Calculated properties

| Formula | System | Functional | Remark | Transition level above valence band of monolayer WS2 (0/-1) [eV] |
|---|---|---|---|---|
| an S vacancy near the interface of amorphous HfO2 on monolayer WS2 | 1.5 Å into the monolayer WS2 from interface 1, at a site bonded to 3 W | HISS | one site in one model; the same calculation in HSE06 missed its lab check | 1.48 |